Relaxed structures from a DFT study of the recoil ejection of Cl from the surface of initially bare Al(111), then modified (added Cl: 4.8 per nm²)

They can include metastable forms, forms that only their symmetry keeps from distorting, and reference structures, such as a clean host or a free molecule. Many lattices were held, and may come from another functional. Learned potentials proposed many of the starting structures, and made any amorphous part.

A slab (60 Al and 4 Cl atoms), relaxed in PBEsol with the first 24 atoms held:
64
Lattice="9.7696 0 0 -4.8848 8.4608 0 0 0 29.2" pbc="T T F"
Al 3.256 0 2
Al 8.141 0 2
Al 0.814 1.41 2
Al 5.699 1.41 2
Al -1.628 2.82 2
Al 3.256 2.82 2
Al 0.814 4.23 2
Al 5.699 4.23 2
Al -1.628 5.641 2
Al 3.256 5.641 2
Al -4.071 7.051 2
Al 0.814 7.051 2
Al 1.628 0 4.303
Al 6.513 0 4.303
Al -0.814 1.41 4.303
Al 4.071 1.41 4.303
Al 1.628 2.82 4.303
Al 6.513 2.82 4.303
Al -0.814 4.23 4.303
Al 4.071 4.23 4.303
Al -3.256 5.641 4.303
Al 1.628 5.641 4.303
Al -0.814 7.051 4.303
Al 4.071 7.051 4.303
Al 2.427 1.391 6.712
Al -0.007 2.816 6.702
Al 4.886 2.797 6.7
Al 2.411 4.22 6.722
Al 7.318 4.216 6.698
Al -0.011 5.623 6.684
Al 4.868 5.616 6.706
Al -2.446 7.026 6.732
Al 2.432 7.045 6.724
Al 0.006 8.444 6.727
Al 4.866 8.457 6.708
Al 7.328 1.402 6.757
Al 0.805 1.411 9.098
Al 5.703 1.41 9.112
Al -1.618 2.839 9.125
Al 3.246 2.819 9.104
Al 5.674 4.216 9.103
Al -1.634 5.597 9.129
Al 0.804 7.005 9.103
Al 5.682 7.034 9.115
Al -1.635 8.437 9.091
Al 3.278 8.448 9.146
Al 0.78 4.236 9.18
Al 3.247 5.627 9.153
Al 4.082 1.415 11.438
Al 1.639 2.826 11.439
Al 6.543 2.819 11.435
Al -3.251 5.649 11.434
Al -0.829 7.054 11.417
Al 1.626 8.453 11.435
Al 1.621 0.038 11.459
Al -0.808 1.456 11.454
Al 1.624 5.636 11.578
Al 4.111 4.231 11.659
Al 4.081 7.075 11.656
Cl 1.131 5.507 14.176
Cl 4.231 3.907 14.277
Cl 4.102 7.365 14.299
Al 3.111 5.593 15.087
Cl 3.021 5.576 17.173

A slab (60 Al and 4 Cl atoms), relaxed in RPBE with the first 24 atoms held:
64
Lattice="9.7696 0 0 -4.8848 8.4608 0 0 0 29.2" pbc="T T F"
Al 3.256 0 2
Al 8.141 0 2
Al 0.814 1.41 2
Al 5.699 1.41 2
Al -1.628 2.82 2
Al 3.256 2.82 2
Al 0.814 4.23 2
Al 5.699 4.23 2
Al -1.628 5.641 2
Al 3.256 5.641 2
Al -4.071 7.051 2
Al 0.814 7.051 2
Al 1.628 0 4.303
Al 6.513 0 4.303
Al -0.814 1.41 4.303
Al 4.071 1.41 4.303
Al 1.628 2.82 4.303
Al 6.513 2.82 4.303
Al -0.814 4.23 4.303
Al 4.071 4.23 4.303
Al -3.256 5.641 4.303
Al 1.628 5.641 4.303
Al -0.814 7.051 4.303
Al 4.071 7.051 4.303
Al 7.316 4.219 6.746
Al -0.008 5.624 6.723
Al 2.43 1.395 6.763
Al 7.327 1.401 6.8
Al -0.004 2.818 6.75
Al 4.888 2.803 6.755
Al 2.421 4.226 6.773
Al 4.869 5.619 6.764
Al -2.444 7.03 6.782
Al 2.434 7.042 6.784
Al 0.004 8.444 6.781
Al 4.87 8.457 6.767
Al 0.81 1.418 9.185
Al 5.704 1.419 9.206
Al -1.614 2.846 9.214
Al 3.255 2.831 9.201
Al 5.686 4.228 9.203
Al -1.626 5.611 9.217
Al 0.811 7.01 9.21
Al 5.687 7.042 9.213
Al -1.63 8.445 9.191
Al 3.277 8.454 9.24
Al 0.792 4.245 9.272
Al 3.256 5.632 9.286
Al 1.628 0.054 11.592
Al 4.089 1.426 11.566
Al -0.811 1.462 11.578
Al 1.64 2.845 11.56
Al 6.559 2.831 11.562
Al -3.238 5.66 11.559
Al -0.82 7.046 11.554
Al 1.627 8.455 11.56
Al 1.617 5.634 11.752
Al 4.085 7.086 11.826
Al 4.129 4.239 11.853
Cl 1.108 5.484 14.521
Cl 4.237 3.887 14.606
Cl 4.081 7.388 14.636
Al 3.104 5.587 15.437
Cl 3.019 5.563 17.548
